Simulation summary

formula; space group; case; functional; energy relative to the unstrained structure [meV/atom]; uniaxial tensile stress (negative in compression) [GPa]
Sn1 Sr4 Te5; I4/mmm; -1.5% [001] uniaxial strain; WC; 2.486; -1.573